{"compound": "(0 1 0)-oriented FeSrN2 surface", "space_group": "P2_1/c", "system": "15.3 Å film", "method": "LDA", "vacuum work function [eV]": 2.5}
{"compound": "HgP2", "space_group": "P43212", "system": "(100) surface, 7.9 Å film", "method": "PBEsol", "remark": "doubtful: the gap is so narrow that the bands may be crossed or inverted", "computed E_g [eV]": 0.1}
{"compound": "Heusler Fe2MnSi", "system": "Mg(Si), 1 in 8", "method": "PBEsol", "energy of substitution [eV]": 2.6}
{"compound": "IrBiO4", "space_group": "P-1", "system": "neutral Ir vacancy, 36-atom cell, from the pure elements", "method": "PBEsol", "defect formation enthalpy ΔH_f [eV]": 5.4}